Computed values

orthorhombic HfTiSi2 (#31) by PBE => volume 16.0 Å³ per atom
monoclinic GeSiO4 (#5), -3.6% (001) biaxial strain by rigid-ion Morse (force field) => energy relative to the unstrained cell 10.53 meV/atom, mean in-plane stress, positive in tension -2.149 GPa
tetragonal Rb2Na2PBr (#99) by PET-MAD-S 1.6 (machine-learned potential) => shear modulus (Hill average) 9.21 GPa, Young's modulus (Hill average) 23.35 GPa, elastic constant C11 38.33 GPa, elastic constant C12 0.02 GPa, elastic constant C13 12.12 GPa, elastic constant C33 25.58 GPa
orthorhombic PbSi2C3 (#44), +0.8% uniaxial deformation along [010] by PBEsol+D3(BJ) => theoretical smallest direct gap 0.566 eV
WMo3O12, sheet, uniaxial strain εyy = +0.5%, y in-plane and ⊥ shortest lattice vector by r2SCAN => lattice constant a 3.753 Å, lattice constant b 7.486 Å, mean distance to the nearest neighbour 1.796 Å, height between the outermost atoms 6.361 Å, shortest distance from O to its first shell of neighbours 1.663 Å, longest distance from O to its first shell of neighbours 1.947 Å
cubic Li2AgSn (#216), 20 GPa by PBEsol => theoretical band gap 0.00 eV
trigonal AuInSeTe (#156), 6 GPa by PBEsol+D3(BJ) => volume 26.4 Å³ per atom
cubic InP (#205) by r2SCAN => lowest optical phonon at the zone centre (negative if imaginary) 60.59 cm⁻¹
monoclinic Hf2GeSiO8 (#6), [001]–[010] shear strain: +3% by PBEsol => mean distance to the nearest neighbour 1.895 Å, shortest distance from Ge to its first shell of neighbours 1.886 Å, longest distance from Ge to its first shell of neighbours 1.994 Å
cubic CdZnGa4O8 (#216), constrained to the CdZnIn4O8 lattice by PBEsol => mean distance to the nearest neighbour 2.128 Å, mean distance from the Ga site to its 6 nearest neighbours 2.120 Å
hexagonal BN (#187), (0001) in-plane biaxial strain of +2%, no out-of-plane cell relaxation by rev-vdW-DF2 => lowest optical phonon at the zone centre (negative if imaginary) 53.65 cm⁻¹
Hg2ZnS3 (C2) by PBE => density 6.147 g/cm³, mean distance to the nearest neighbour 2.376 Å, lattice constant a 6.219 Å, lattice constant b 5.127 Å, lattice constant c 9.597 Å, β of the conventional cell 96.51 °